First-principles data

| Crystal | Case | Functional | Remark | Length of the new Si-Si bond in the product [Å] | Length of the new H-Si bond in the product [Å] |
|---|---|---|---|---|---|
| clean Si(001)-(2×1) | reaction Si3H8(g) → SiH(SiH3)2* + H* (dissociative adsorption) at neighbouring atoms of two dimers in one row (bare Si and bare Si), 2.36 nm² supercell | r2SCAN+rVV10 | a state with two lone dangling bonds may have a lower, spin-polarized form | 2.34 | 1.49 |